crystal & functional & binding of H2O [kJ/mol] & density [g/cm³] & largest sphere that passes [Å] \\
\hline
Hf site in siliceous merlinoite with 1 Ge atoms & PBE-D4 & 79.6 & 2.08 & 2.5 \\